First-principles data

Task: estimate the r2SCAN result for the Ga 2p core level of InGa3Sb4 [P-43m] (reference: gallium, in space group 64).
Answer: core-level-to-VBM binding energy difference 1116.83 eV, chemical shift of the core level 0.43 eV, initial-state contribution to the core-level shift 0.05 eV and final-state contribution to the CLS 0.38 eV

Task: estimate the r2SCAN result for the Te 3d core level of BeTe [F-43m] (reference: NiTe2, in space group 164).
Answer: core-level-to-VBM binding energy difference 572.51 eV, chemical shift of the core level -0.11 eV, initial-state contribution to the core-level shift -1.38 eV and final-state contribution to the CLS 1.28 eV

Task: estimate the HSE06 result for the Ti 2p3/2 core level of TiSn3O8 [Immm].
Answer: core-level-to-VBM binding energy difference 455.98 eV

Task: estimate the HSE06 result for the Si 2p3/2 core level of Ge3Si [P-4m2].
Answer: core-level-to-VBM binding energy difference 99.35 eV

Q: What does HSE06 give for Bi 4f7/2 core-level photoemission in bismuthinite (bismuth trisulfide) [No. 62]?
A: The core-level-to-VBM binding energy difference is 155.75 eV.

Task: estimate the HSE06 result for the O 1s core level of perovskite YGaO3 [Pnma].
Answer: core-level-to-VBM binding energy difference 526.32 eV

Task: estimate the HSE06 result for Sr 3d5/2 core-level photoemission in orthorhombic Sr2Cu3O5 [No. 65].
Answer: core-level-to-VBM binding energy difference 129.87 eV

Q: What does r2SCAN give for In 3d core-level photoemission in brownmillerite-type Sr2In2O5 (reference: indium, in space group 139)?
A: The core-level-to-VBM binding energy difference is 443.27 eV, the chemical shift of the core level is -0.63 eV, the initial-state contribution to the core-level shift is -2.32 eV and the final-state contribution to the CLS is 1.69 eV.

Q: What does HSE06 give for Ga 2p3/2 core-level photoemission in rhombohedral GaAlO3 [No. 155]?
A: The core-level-to-VBM binding energy difference is 1111.82 eV.

Task: estimate the HSE06 result for the Ga 2p3/2 core level of In3GaO6 [Ia-3].
Answer: core-level-to-VBM binding energy difference 1111.93 eV

Q: What does HSE06 give for the N 1s core level of InAlN2 [Pmc21]?
A: The core-level-to-VBM binding energy difference is 394.12 eV.

Task: estimate the HSE06 result for Sr 3d5/2 core-level photoemission in orthorhombic distrontium copper trioxide [No. 71].
Answer: core-level-to-VBM binding energy difference 129.81 eV